Crystal, Case, Theory, Remark, ECN(Y), Mean interatomic distance from Y to its bonded neighbors [Å], ECN(Hf), Mean interatomic distance from Hf to its bonded neighbors [Å], ECN(Zr), Mean interatomic distance from Zr to its bonded neighbors [Å]
"monoclinic Hf0.5Zr0.5O2, space group P21/c, doped with yttrium (6.25% of cation sites) and containing 1.56% compensating oxygen vacancies", "epitaxially strained to the (111) plane of the polar phase at +1% biaxial strain, in its own lowest-energy orientation, single Hf15Zr15Y2O63 SQS", r2SCAN+rVV10, the monoclinic phase is strongly distorted, 6.5, 2.295, 6.1, 2.116, 6.1, 2.131